crystal, symmetry, case, theory, remark, result
alpha-quartz SiO2, -, "Mg substitutional on Si paired with a C substitutional on Si (Mg_Si–C_Si), charge -2, C1 symmetry, local vibrational mode: the 3rd highest of 4, in a phonon gap", r2SCAN, "its lab check passed, but had no case like this", harmonic isotopic shift Δν relative to ¹²C on ¹³C labeling of the defect's C atom -5.6 cm^-1
monoclinic ZrO2, P21/c, "Ga on Zr's site, charge -1, no free-carrier scattering, 1e20 defects/cm³, axes a < b < c", HSE06 (partly with r²SCAN force constants) + T-matrix and Boltzmann transport, the same calculation in r2SCAN missed its lab check on dopants that give free carriers; the defect's scattering is probably a little low; the host's anharmonic force constants fit less well than usual, κL along a at 300 K 9.37 W/(m K); b-axis lattice thermal conductivity κ_lat at 300 K 10.9 W/(m K); lattice thermal conductivity κL along c* at 300 K 8.33 W/(m K)
gas-phase electron-impact dissociative ionization FeCl + e⁻ → Cl⁺ + Fe + 2e⁻, -, -, ωB97M-V//ωB97X-D3(BJ), not checked against measurements; a ground state's spin is unsure, thermochemical threshold at 0 K 16.32 eV
amorphous InGaZnO4 of low density (5.53 g/cm³), -, "O atom (neighbours Ga at 1.89 Å (which has 4 O), Zn at 1.95 Å (4 O), In at 2.18 Å (5 O), Zn at 2.21 Å (4 O); 2.48 Å from the defect) at an O vacancy holding one H (charge +1; as H on metal; the missing O was bonded to 1 Ga and 2 Zn; nearest metals Zn at 2.1 Å, Ga at 2.2 Å, Zn at 2.5 Å, Zn at 3.3 Å and Ga at 3.8 Å)", r2SCAN, such values missed their lab check; a learned potential made the glass; includes a lasting rearrangement of the glass, C_Q(¹⁷O) 2.74 MHz; asymmetry parameter of the nuclear quadrupole interaction 0.79
Mo2N, "I41/amd, no. 141", "Ru substitutional on N (Ru_N), element-rich limits at μi = μi(pure element) or where a vacancy formation energy reaches zero, other compounds neglected", PBEsol on r²SCAN geometries, "not checked against measurements; the host's order may not be its lowest; the perfect host can distort, which makes this less sure", heat of solution of bulk ruthenium at the Mo-rich limit 6.05 eV; heat of solution of bulk ruthenium at the N-rich limit 6.64 eV
the reaction (Cp)* → cyclo[CCHCHCHCH]* + H* on Al/Ir-terminated IrAl(110), -, -, rev-vdW-DF2, this method missed its lab check, activation energy (Ea) relative to the adsorbed reactant state 0.91 eV
gas-phase reaction Mg(vinyl)2 → Mg(vinyl) + vinyl, -, -, a collision-limit estimate on PBE0-D3(BJ), not checked against measurements, log10 of an upper bound on the high-pressure rate constant in s⁻¹ at 200 °C -12.8; log10 of an upper bound on the high-pressure rate constant in s⁻¹ at 300 °C -7.4; log10 of an upper bound on the high-pressure rate constant in s⁻¹ at 400 °C -3.6
a-In2O3, -, "In atom (neighbours O at 2.02, 2.11, 2.16, 2.20 and 2.47 Å; nearest metal In at 3.12 Å; 2.2 Å from the defect) at an O vacancy (charge +2; the missing O was bonded to 4 In; nearest metals In at 2.2 Å, In at 2.5 Å, In at 2.9 Å, In at 3.0 Å and In at 3.6 Å)", LAK ΔSCF on r²SCAN geometries, "not checked against measurements; a learned potential made the glass; without the cell's charged background, about 0.2 eV higher per unit of positive charge", In 3d XPS binding energy shift vs. the mean over In atoms in the defect-free film 0.85 eV
vacuum-separated HfO2 (210) slab containing 7 cation planes and constructed from the antipolar orthorhombic structure (space group Pbca), -, "indexing cell: 10.0 × 5.2 × 5.0 Å, adsorbates: none", PBEsol on r²SCAN+rVV10 geometries, not checked against measurements, E_surf (mean of both faces) 1.77 J m⁻²; energy with respect to the bulk monoclinic (P21/c) phase 616.1 meV per cation; parent-crystal ΔE vs. bulk monoclinic (P21/c) 42.3 meV per cation; absolute value of the vacuum-level discontinuity across the film 0.12 eV
dissociation step *CHCHO → *HCO + *CH on the (110) facet of Mo, -, -, RPBE//rev-vdW-DF2, not checked against measurements, ΔE_rxn (species adsorbed separately) -0.53 eV
a-GaZnO (Ga:Zn = 1:2), -, "Zn atom (bonded to 4 O; 2.33 Å from the defect) at interstitial H (charge +1; as a hydroxyl; nearest metals Zn at 2.3 Å, Ga at 2.4 Å, Ga at 2.8 Å, Zn at 3.0 Å and Zn at 3.1 Å)", LAK on r²SCAN geometries, such values missed their lab check; a learned potential made the glass; includes a lasting rearrangement of the glass, ⁶⁷Zn quadrupolar coupling constant C_Q 22.9 MHz
amorphous indium gallium zinc oxide with an atomic ratio of In:Ga:Zn = 3:1:1, -, "Ga atom (bonded to 4 O and 1 H; to 4 O without the defect; 1.84 Å from the defect) at interstitial H (charge -1; as H on metal; nearest metals In at 1.8 Å, Ga at 1.8 Å, In at 3.1 Å, Ga at 3.1 Å and In at 3.4 Å)", r2SCAN, "not checked against measurements; a learned potential made the glass; usually not the lowest form at this charge; without the cell's charged background, about 0.2 eV higher per unit of positive charge; with the core hole its sign may differ", initial-state Ga 1s core-level binding energy shift relative to the Ga average in the defect-free film -0.15 eV; initial-state Ga 1s core-level binding energy shift relative to the same atom in the defect-free structure -0.21 eV
the gas-phase reaction BBr3 → BBr2 + Br, -, -, a collision-limit estimate on ωB97M(2)//PBE0-D3(BJ) with Lindemann falloff, not checked against measurements, log10 of the upper limit to the rate constant in s⁻¹ at 300 °C in 100 Pa of N2 -24.3
bare ruthenium(0001), -, "reaction phenol → OPh* + H* (by O-H scission), A = 1.01 nm² per cell", rev-vdW-DF2//r²SCAN+rVV10, not checked against measurements, "reaction energy with the products still adsorbed and the surface annealed, referenced to the separated reactants -3.23 eV"
vapor-phase MnI(CO) splitting into neutral MnI and CO fragments, -, -, B2GP-PLYP-D3(BJ)//ωB97X-D3(BJ), not checked against measurements; spin-contaminated, bond dissociation energy at 0 K 0.31 eV
aqueous [Pb(C2H6O7P2)(H2O)3] complex, -, "roughly square pyramidal, singlet, ligand bound by 2 phosphoryl O, protonated at alcohol O and phosphoryl O ×2; ligand, in any protonation state: 1-hydroxyethane-1,1-diphosphonate", B3LYP-D4/C-PCM with no outer waters, -, O–H bond length of the H with the most positive partial charge 0.973 angstrom; zero-point vibrational energy (ZPVE) 471.4 kJ/mol; ligancy of Pb 5
a 6-atom Ru cluster on Co(0001), -, "lowest form found, unreacted with the surface", RPBE, "the same calculation in r2SCAN+rVV10 missed its lab check; a larger cell may hold a lower, longer shape; its magnetic state differs between methods", "energy gain per atom on clustering of isolated adatoms (positive if clustering is favourable) 0.67 eV; E_(N−1) + E1 − EN (adsorbed clusters and isolated adatom) 1.13 eV; E_f/atom, referenced to the bulk metal 1.13 eV; binding energy per atom relative to free atoms (positive = bound) 4.85 eV; dissociation energy into adsorbed 4-atom and 2-atom clusters 1.41 eV; dissociation energy into adsorbed 3-atom and 3-atom clusters 1.89 eV"
zinc blende Si0.5Ge0.5, -, "Si vacancy paired with a Ge vacancy (V_Si–V_Ge), an ordered alloy, charge +1, spin 1/2, about Cs symmetry, nucleus: Si with 4 Ge at 2.39 to 2.43 Å, 3.92 Å from the atom with the most spin, mean of 2 alike", HSE06, the isotropic part lacks core polarization, ²⁹Si a_iso -10.9 MHz; axial component b of the ²⁹Si hyperfine tensor (A∥ = a + 2b) -0.81 MHz
reaction AsH(SiH3)(g) → As(SiH3)(g) + H(g), -, -, CCSD(T)//ωB97X-D3(BJ), not checked against measurements, bond dissociation energy at 0 K 2.89 eV
4H-SiC (P63mc) at a substitutional Te doping level of 7.6×10²⁰/cm³ (1.56% of Si lattice sites), -, "periodic supercell, dopant charge state q = 0, h site next to 4 C, undoped r2SCAN cell parameters, site point group 3m, SOC not included", r2SCAN, "not checked against measurements; another form is close in energy, and other methods may prefer it", "VBM shift upon doping, with host-core alignment -0.029 eV; unfolded spectral weight of the valence band maximum 99 %; projection of the VBM state onto Te 0.5 %; EC(doped) − EC(undoped) with the host cores aligned -0.020 eV; retained spectral weight at the conduction band minimum (CBM) 84 %; tellurium character of the conduction band edge 3.6 %"
MoCp2 adsorbed on Si-terminated tetragonal MoSi2(112), -, -, rev-vdW-DF2, this method missed its lab check, "E_form (ref. Mo(s), CH4(g), H2(g)) 10.21 eV"
the gas-phase reaction GaMe3(OMe2) → GaMe3 + Me2O, -, -, a collision-limit estimate on CCSD(T)//PBE0-D3(BJ), not checked against measurements, log10 of an upper bound on the high-pressure rate constant in s⁻¹ at 200 °C 11.7; log10 of an upper bound on the high-pressure rate constant in s⁻¹ at 300 °C 12.6
Al–F scission (Al(N(CH3)2)F2* → Al(N(CH3)2)F* + F*) on the Al termination of γ-TiAl(110), -, -, rev-vdW-DF2, this method puts whole depositions too far uphill, ΔE_rxn (species adsorbed separately) 0.50 eV
gaseous Rh(iPr-amd)(CO)2⁻, -, "doublet, anion of: dicarbonyl(N,N'-diisopropylacetamidinato)rhodium", ωB97X-D3(BJ), -, N–Rh–N interatomic angle 59 deg